At the PBE level, the neutral silver vacancy (V_Ag) (3-fold site) in Ag5HgSbO6 [P-31c] (26-site supercell, all Δμ = 0 relative to the elemental phases) shows a formation energy of 0.89 eV.